DFT results

A 2D sheet of MoSeTe (+0.75% uniaxial strain in its plane, at right angles to a shortest lattice vector) was studied in Stillinger-Weber (force field) (remark: without LO-TO splitting), where its highest Γ-point phonon frequency equals 379 1/cm.

Pd3Si3TaTi2 in #38 was studied in PBE, where its near-Fermi-level density of states (DOS, window half-width ≈ 0.2 eV) equals 0.491 states/eV per atom.

Within PBEsol, Sn3Ge5 in P3m1 (+1.5% uniaxial strain along [11-20]) is found to have a volume of 27.3 A^3/atom.

Within LDA, NaLaI4 in Pmc21 is found to have an a-axis length of 4.671 Å, a unit-cell edge length b of 8.080 Å, a lattice parameter c of 11.68 Å, a density ρ of 5.042 g/cm^3 and an avg. NN distance r_NN of 3.154 Å.

Within PBEsol, SiGe9 in Imm2 is found to have an E_f of 0.01 eV atom⁻¹.

FeNiSi2 in P21 (+2% uniaxial strain along [100]) was studied in PBE, where its total energy per atom referenced to zero strain equals 3.510 meV/atom and its axial stress under uniaxial loading (tensile positive) equals 5.036 GPa.

Within PBEsol, Cd3HgS2Se2 in Pmm2 is found to have a longest Hg bond length in the first coordination shell of 2.648 Å.

marcasite-type ruthenium diphosphide (+2% uniaxial strain along [100]) was studied in r2SCAN, where its calculated E_g equals 0.52 eV. When unstrained RuP2 (Pnnm) is measured, the optical gap is 1.0 eV (298 K, approximate, sintered sample, diffuse reflectance).